First-principles data

Formula	Space group	Method	Remark	Mixing energy relative to MoBr4 and MoCl4 in the C2/m structure [meV/atom]
monoclinic MoBr2Cl2	No. 12	DFT-HSE06	doubtful: it includes the strain energy of another functional's geometry	-7.945